thermal ALD of HfSi on Si-terminated HfSi(210) (axes b < c < a) from Hf(CH3O)(MeCp)2(CH3), then SiCl4, then H2, doses: 10 Pa for 2 s then 100 Pa for 10 s then 100 Pa for 10 s, with 5 s purges | a mean-field microkinetic model on r²SCAN+rVV10//rev-vdW-DF2 (worse than guessing on published processes) (remark: this model missed its lab check; the model has no sink for the precursor's carbon, so any that stays limits growth; some by-products' volatility is assumed; no growth of HfSi, with solid HfO2 favoured; that may be false, as this functional puts deposition too far uphill) | net GPC (Hf, 200 °C): 0.00 atoms/nm² | net GPC (Si, 200 °C): 0.00 atoms/nm² | net GPC (Hf, 300 °C): 0.00 atoms/nm² | net GPC (Si, 300 °C): 0.00 atoms/nm²